Calculated properties

compound & symmetry & case & theory & mean atomic volume [Å3/atom] \\
\hline
cubic CNi$_3$Zn & Pm$\bar{3}$m, no. 221 & +3% biaxial strain in the (001) plane & DFT (PBEsol) & 10.7 \\